compound, space group, system, functional, average volume per atom [A^3/atom]
Sr4As2Se, I-42d, -, DFT (r2SCAN), 30
Na16Hg3Te8, #139, -, r2SCAN+rVV10, 30
Ni11Fe2O14, #2, -, r2SCAN+U, 9
Mn2AuTe6, #61, -, DFT (r2SCAN), 28
NdCuO3, Pnma, -, r2SCAN+U, 12
Ta2Ru3Cd2, #139, -, DFT (r2SCAN), 17
Pb3Ir2Te3, #148, -, r2SCAN+rVV10, 27
LiV6O7, #12, -, DFT (r2SCAN), 9
Y9Hf10N20, #164, -, DFT (r2SCAN), 13
PbHf7O15, #4, -, DFT (r2SCAN), 12
Mo2NiPt, #51, -, DFT (r2SCAN), 14
PtGaSi, #129, -, DFT (r2SCAN), 17
Ti4TaO2, #194, -, DFT (r2SCAN), 13
La3N4H3, #10, -, DFT (r2SCAN), 15
Ti8CrB18, #191, -, DFT (r2SCAN), 8
Cu2InBS4, #82, -, hybrid DFT (HSE06), 18
Ta2Nb3V2B4C4, #71, -, DFT (r2SCAN), 10
BaV2O6, #60, -, DFT (r2SCAN), 15
La7O7(O2)4, #8, -, DFT (r2SCAN), 16
Sr6O5S, #12, -, DFT (r2SCAN), 19
GeTe2, #137, spin polarization neglected, r2SCAN+D4, 33
(C2H6)(S12), #166, -, r2SCAN+rVV10, 19
YZnF5, #15, -, PBE0, 15
K2GeTeS2, #12, -, r2SCAN+rVV10, 31